Simulation summary

Formula & Theory & Remark & PKa at 25 °C \\
\hline
dissociation of aqueous [Pt(OH)$_2$(H$_2$O)$_4$]²⁺ into [Pt(OH)$_3$(H$_2$O)$_3$]⁺ and H⁺ & PBE0-D3(BJ)/SMD//B3LYP-D4 with no outer waters and a literature proton hydration energy & the same calculation in ωB97M-V/SMD missed its lab check; the method's mean absolute error on like measurements is 4.1 log units & -6.7 \\